Computed values

r²SCAN predicts that Mg3Cd(CO3)4 in R32, No. 155 has a volume of 10.0 A^3/atom. r2SCAN+rVV10 predicts that C10H24ClGaN2O2 in P-1, No. 2 has a magnitude of the Cl quadrupole coupling constant of 29.5 MHz and a frequency of the uppermost Cl NQR line of 14.8 MHz. HSE06 gives C10H16N2O8 in P-1, No. 2 a calculated E_gap of 4.43 eV. r²SCAN predicts that ZrRuGa in P-62m has a Ru–Ga nearest-neighbor distance of 2.50 Å and a Zr–Ga nearest-neighbor distance of 2.75 Å. r2SCAN+rVV10 predicts that C18H28CuF2N4O6 in P-1 has a spin splitting between the valence band edges of 0.44 eV and an energy separation between the spin-up and spin-down conduction band minima of 0.53 eV. r2SCAN+rVV10 predicts that MgAl2Br8 in C2/c, No. 15 has an average QTAIM charge of Mg of 1.71 e, an average QTAIM charge of Al of 2.36 e and an average QTAIM charge of Br of -0.80 e. r²SCAN gives La4IrPt3 in Pmm2, No. 25 a Pt 5d electron count per atom (filled states) of 8.9 and a centre of gravity of the occupied Pt 5d states with respect to the Fermi energy of -3.40 eV. r²SCAN predicts that Ca6Al2O in C2/m, No. 12 has a principal EFG component Vzz at the Al site of 1.80 ×10²¹ V/m², an EFG asymmetry parameter η at the Al site of 0.08, a magnitude of the Al quadrupole coupling constant of 6.37 MHz, a frequency of the uppermost Al NQR line of 1.91 MHz, a principal EFG component Vzz at the O site of -0.88 ×10²¹ V/m² and an EFG asymmetry parameter η at the O site of 0.14. r²SCAN predicts that La3CoCu in P-1, No. 2 has an unscreened plasma frequency of 2.27 eV, a root-mean-square Fermi velocity of 2.48 ×10⁵ m/s, a λ × ρ0 of 25.5 ×10⁻¹⁶ Ω m², a minimum unscreened plasma frequency of 2.15 eV, a largest principal value of ωp of 2.38 eV and a ρ0λ along the best axis of 23.1 ×10⁻¹⁶ Ω m². r²SCAN gives KNa2CuO2 in I4mm a me* in the ab plane of 1.1 m_0 and a c-axis electron effective mass of 0.52 m_0. r2SCAN+rVV10 shifted to the HSE06 gap predicts that Sr2GeAs2 in P21/c has a refractive index at 589 nm for light polarized at 6° to a of 2.93, an index of refraction for b-polarized light (589 nm) of 3.24 and a refractive index at 589 nm approximately along c* of 4.35. r2SCAN+U+rVV10 predicts that RbKFeBr4 in P-1, No. 2 has an energy above the convex hull of 21 meV atom⁻¹ and a theoretical density of 3.51 g cm⁻³.